Computed values

compound, symmetry, theory, orientationally averaged static dielectric constant ε(0), mean polar optical phonon energy [meV], ⟨ħω_ph⟩ [meV]
ordered Mg0.5Zn0.5Se, "P-4m2, #115", r2SCAN meta-GGA, 8.0, 35, 22